Calculated properties

[ωB97M-V//ωB97X-D3(BJ)] the gas-phase protolysis VCl4 + (CH3)2NNH2 → V(CH3N(CH3)NH)Cl3 + HCl (remark: this method missed its lab check on transition metals' reaction enthalpies): enthalpy of reaction at 298 K = -48.3 kJ/mol, reaction Gibbs free energy (T = 100 °C, p = 1 bar) = -39.4 kJ/mol, reaction Gibbs free energy (T = 200 °C, p = 1 bar) = -37.1 kJ/mol, reaction Gibbs free energy (T = 300 °C, p = 1 bar) = -35.1 kJ/mol, reaction Gibbs free energy (T = 400 °C, p = 1 bar) = -33.2 kJ/mol
[r2SCAN+rVV10 + harmonic transition-state theory on rescaled r2SCAN geometries and vibrations] TiSi (space group Pnma), Br migration by the interstitial mechanism, at rest Br takes a site of Si and pushes that atom out, in the slowest direction, along [001] (remark: not checked against measurements; the lowest interstitial has a host atom off its site, which may take a high barrier to reach; in the undisturbed crystal it would dissolve less, bind to vacancies more strongly and perhaps move faster; the small cell strains the interstitial, raising its energy; the small cell strains the saddle, raising its energy; one saddle of the network is mostly a move of host atoms, with an assumed prefactor; most of the impurity would be trapped at vacancies, so a measured diffusivity would be lower; reaching this path from the most stable site may cost more): log10 of the diffusion coefficient in m²/s at 100 °C = -31.1, log10 of the diffusion coefficient in m²/s at 400 °C = -20.4, log10 of the diffusion coefficient in m²/s at 800 °C = -15.5, Arrhenius activation energy E_a of diffusion at 400 °C = 1.77 eV, log₁₀[D₀/(m² s⁻¹)] at 400 °C = -7.1
[r2SCAN ΔSCF on r2SCAN+rVV10 geometries] clean wurtzite ZnO(101̄0), C atom (in C2H5; bonded to 2 H and C, and to Zn of the surface) of the adsorbed product of the step ZnEt2 → ZnEt* + Et*, 0.75 nm⁻² coverage (remark: not checked against measurements; the product may have lower forms): carbon 1s core-level binding energy shift relative to C with 2 H, C and Zn neighbours in gaseous diethylzinc = -1.27 eV, initial-state C 1s shift relative to C bonded to 2 H, C and Zn in diethylzinc vapour = 0.20 eV, final-state (screening) part of the C 1s shift (relative to C bonded to 2 H, C and Zn in gaseous ZnEt2) = -1.47 eV
[PBEsol ΔSCF on r2SCAN geometries] hafnon (hafnium silicate), defect pair of Al substituting for Si and Al substituting for Si, charge 0, atom: Hf with 7 O at 2.04 to 2.19 Å, 3.2 Å from the defect (remark: such values missed their lab check, which had only other elements; the frozen core may make Hf's shifts 10 to 20% too large): Hf 4f core-level shift relative to the perfect crystal = 0.06 eV
[harmonic transition-state theory on rev-vdW-DF2] Ru(C₆H₆)(chd)* dissociation to Ru(C₆H₆)* + chd* on the (101̄5) surface of ruthenium, chd: 1,3-cyclohexadiene (remark: this method missed its lab check on barriers; an adsorbate's ring lies on the surface, and has nearly left its metal; the barrier may be too low, as DFT didn't follow the whole path; DFT didn't follow the whole path): log10 of the forward rate constant in s⁻¹ at 200 °C = 9.8, log10 of the forward rate constant in s⁻¹ at 300 °C = 10.3, log10 of the forward rate constant in s⁻¹ at 400 °C = 10.7
[r2SCAN ΔSCF on r2SCAN+rVV10 geometries] clean Cu₂O(111) surface, C atom (bonded to 3 H and C) of intact adsorbed acetic acid, 0.81 nm⁻² coverage (remark: not checked against measurements; another termination may be more stable; the surface is metastable, as it has a lower form; includes a rearrangement of the slab): ΔBE_initial-state(C 1s) vs. C bonded to 3 H and C in AcOH(g) = 0.89 eV
[PBEsol ΔSCF on r2SCAN+rVV10 geometries] bare AlN(10-10), I atom (bonded to Si) of intact adsorbed SiH2I2, coverage 1.08 per nm² (remark: not checked against measurements; at best metastable, as a reacted form is lower): I 3d5/2 core-electron binding energy shift (ΔCEBE) relative to I bound to Si in an isolated SiH₂I₂ molecule = -1.44 eV
[harmonic transition-state theory on optB88-vdW//rev-vdW-DF2] CH₃CCH₂(ads) → CH₃C(ads) + CH₂(ads) on Al/Cu-terminated θ CuAl₂(101) (remark: the same calculation in rev-vdW-DF2 missed its lab check on barriers): log10 of the forward rate constant in s⁻¹ at 200 °C = -3.0, log10 of the forward rate constant in s⁻¹ at 300 °C = -0.3, log10 of the forward rate constant in s⁻¹ at 400 °C = 1.6, log10(k_rev/s⁻¹) at 300 °C, per site at unit coverages = 7.4
[r²SCAN] molybdenum disilicide (space group I4/mmm), brittle cleavage along a (001) sheet of Zr solutes occupying Mo lattice sites, C11b structure, Zr sheet of 2.44 nm⁻² or 1 per 4 primitive surface cells, uncharged cell, fracture plane between atomic layers spaced 1.33 Å, Si outermost on each face, relaxed cleaved surface carrying the Zr: net Bader charge of zirconium = 1.40 e, nearest Zr–Si separation = 2.626 Å, height of zirconium relative to the outermost substrate atom = -0.81 Å
[B3LYP-D4/C-PCM with no outer waters] water-solvated [Pd(CH₂N₅)(CH₃N₅)(OH)(H₂O)] complex, square planar, singlet, ligand bound by 2 ring N, protonated at ring N; ligand, in any protonation state: 5-aminotetrazolate: d(O–H) of the most positively charged hydrogen = 0.973 Å, ZPE = 416.5 kJ/mol, number of atoms directly bonded to the palladium atom = 4
[PBEsol ΔSCF on HSE06 geometries] pseudomorphic Al₀.₂₅Ga₀.₇₅N/GaN(0001), Al atom (bonded to 4 N at 1.84 to 2.21 Å; 2.7 Å from the defect's centre; 0.8 Å into the Al0.25Ga0.75N from the interface at the Ga face (0001) of GaN) at an N vacancy (charge +3; 3.5 Å into the Al0.25Ga0.75N from the interface at the Ga face (0001) of GaN) in a stack (remark: atoms' shifts narrowly missed their lab check; one small model of the interface; the alloy is an ordered stand-in; the frozen core made Al's shifts 12% off in test molecules): Al 2p core-level shift relative to the same atom in the defect-free structure = 1.41 eV, Al 2p ΔBE, initial-state part (with defect minus without, same atom) = 1.44 eV, final-state (screening) contribution to the Al 2p binding energy shift relative to the same atom in the defect-free structure = -0.03 eV
[r2SCAN+rVV10] amorphous InGaZnO4 with 6.9 OH per nm², gain peak (mostly the O-H stretch of weakly hydrogen-bonded OH bonded to Ga and In) in the infrared difference spectrum (after less before, reacting groups only, field normal to the surface, 20 cm-1 line width) of the step O-H* + SiH3(NiPr2) → O-SiH3* + HNiPr2, 1.2 nm² cell (remark: such values missed their lab check in r2SCAN+rVV10; one small patch, and a learned potential made the glass; the product may have lower forms): band position (harmonic approximation) = 3674 cm^-1
[rev-vdW-DF2] transition state for diffusion of H into the Al-terminated γ-TiAl(110) surface, indices of the four-atom cell, 1.5 H atoms/nm², between its most stable site up to 2.15 Å deep and that 2.15 to 5 Å deep: maximum host-atom displacement = 0.13 Å, host-lattice strain energy = 0.14 eV
[r2SCAN+rVV10] hydroxylated α-Al₂O₃(0001) slab carrying 15.3 bridging OH groups per square nanometre, reaction O-H* + Si3H8 → O-SiH2(SiH3)* + SiH4 (first ligand exchange), A_cell = 1.37 nm²: newly formed Si–O bond distance in the final state = 1.71 Å
[binary-encounter-Bethe (BEB) theory on G0W0 levels//ωB97X-D3(BJ)] gaseous SnMe2(NH2)2, name: diamidodimethyltin (remark: not checked against measurements): peak position of the electron-impact ionization cross section = 70 eV
[harmonic transition-state theory on rev-vdW-DF2] the reaction Rh(Me-amd)(CO)2* → Rh(Me-amd)(CO)* + CO* on Rh(111) precovered with 10.2 H per nm², 1.57 nm² cell, Me-amd: N,N'-dimethylacetamidinate (remark: this method missed its lab check on clean surfaces' barriers; may be too fast, as any rise to the separated fragments isn't counted): log10(reaction probability per collision from the gas) at 300 °C, site blocking by the layer ignored = 0.0
[RPBE//rev-vdW-DF2] surface reaction SiH₄_ads → SiH₃_ads + H_ads on Mo(110) with 6.2 × 10¹⁴ cm⁻² of preadsorbed I, slab cell with a surface area of 1.12 nm² (remark: the saddle is mainly another motion than the bond's breaking; the clean surface's value is doubtful; it binds differently on the clean surface): transition-state energy relative to that on the clean surface, both referenced to the gas phase = 2.59 eV
[r²SCAN] indium arsenide (space group F4̄3m), shear plane (110), shear direction [11̄0], remaining stresses zero (remark: not checked against measurements; another distortion may set in much earlier): engineering shear strain γ at the ideal shear strength = 42 %
[HSE06 on r2SCAN geometries] amorphous In-Ga-Zn oxide (In:Ga:Zn = 2:3:1), O atom (bonded to 1 In, 1 Ga and 2 Zn; 2.91 Å from the defect) at interstitial H (charge -1; as a hydroxyl; nearest metals Zn at 2.4 Å, Zn at 2.5 Å, In at 2.6 Å, Ga at 2.9 Å and Ga at 3.3 Å) (remark: such values missed their lab check; a learned potential made the glass; metals trap two of the electrons, and in HSE06 such forms are almost never as stable as charge +1; includes a lasting rearrangement of the glass; the sign means little, as η is near 1): ¹⁷O quadrupolar coupling constant C_Q = -1.41 MHz
[GGA-PBEsol] Mn at the coincidence interface of Cu(111) with Mo(110), one solute atom per 1.11 nm², matched at 10:8 surface cells, rotated by 5.3°, Mo strained by 0.3% and -1.7% (remark: not checked against measurements; an idealized interface, with no sites tried inside the Mo): lowest segregation energy, referenced to a substitutional site in bulk Cu (negative values favour segregation) = -0.22 eV
[HSE] Si dangling bond (backed by two O and one Si) with added S near the interface of SiO2 on Si0.75Ge0.25(110) strained to Si, 1.4 Å into the a-SiO₂ from interface 1 (remark: one site in one model; the passivant also bonds to other atoms; this method missed its lab check): isotropic HFCC (29Si) of the atom with the largest spin population, charge state 0 = -174.8 MHz
[r2SCAN+rVV10] hydroxylated monoclinic HfO₂ (1̄11) with terminal and bridging OH densities of 2.3 and 2.3 nm⁻² respectively, reaction O-H* + BCl3 → O-BCl2* + HCl (first ligand exchange), A_cell = 1.31 nm² (remark: this method missed its lab check on barriers; a higher saddle may lie on the way; other bonds change too; the path ends above the lowest product, and the step's own rise may be far lower; the saddle may be that of another motion): overall barrier height including desorption, max(E_j − E_i) over all states i and later states j = 1.21 eV
[HSE] β-gallium oxide, defect pair of C substituting for O and Fe substituting for Ga, charge +1, spin 2, on the Ga site with 6 O at a mean 2.00 Å and the O site with 3 Ga at a mean 1.87 Å, about Cs symmetry, nucleus: O with 3 Ga at 1.83 to 2.08 Å and 1 Fe at 2.10 Å, 2.1 Å from the atom with the most spin, mean of 2 alike (remark: may be spin-contaminated): ¹⁷O A-tensor eigenvalue of smallest magnitude = -7.60 MHz, ¹⁷O HFC principal value A_ii (second largest in magnitude) = -8.28 MHz, ¹⁷O principal hyperfine coupling constant (largest in magnitude) = -14.8 MHz, A_iso^core(¹⁷O) = 1.29 MHz
[r2SCAN with semicore states] a-GaZnO (Ga:Zn = 2:1), Ga atom (bonded to 4 O at 1.79 to 1.92 Å) (the lower in coupling of 2 such), defect-free, melt-quenched sample 7 (remark: such values missed their lab check; a learned potential made the glass): ⁷¹Ga quadrupole coupling constant (C_Q) = -22.6 MHz